BaRhCu2(11-20) [#160], thickness t = 6.4 Å | DFT (r2SCAN) | N(E) within ~0.2 eV of E_F 0.541 states/eV per atom
Mn4RhCo3 [I4/mmm], (100) surface, 6.1 Å film | BEEF-vdW | N(E) within ~0.2 eV of E_F 1.164 states/eV per atom | spin polarization P close to the Fermi level 5.16 % | largest local magnetic moment (spin contribution) 3.534 μB
Fe2CoNi2(0001) [#166], thickness t = 10.1 Å | DFT (r2SCAN) | N(E) within ~0.2 eV of E_F 0.838 states/eV per atom | spin polarization P close to the Fermi level -65.99 % | largest local magnetic moment (spin contribution) 2.894 μB
Ag2Cu3(10-11) [#166], thickness t = 9.4 Å | SCAN+rVV10 | N(E) within ~0.2 eV of E_F 0.270 states/eV per atom
TaMo3(100) [#12], thickness t = 4.7 Å | hybrid DFT (HSE06) | N(E) within ~0.2 eV of E_F 0.852 states/eV per atom
SrLaO4(010) [#8], thickness t = 8.1 Å | DFT-PBEsol | N(E) within ~0.2 eV of E_F 1.065 states/eV per atom
TiMoSeTe3 [#12], sheet, 1-layer | hybrid DFT (HSE06) | N(E) within ~0.2 eV of E_F 0.282 states/eV per atom
MnCoPt2Ni2 [P2/m] | DFT-PBEsol | N(E) within ~0.2 eV of E_F 1.215 states/eV per atom | spin polarization P close to the Fermi level -1.42 % | largest local magnetic moment (spin contribution) 3.205 μB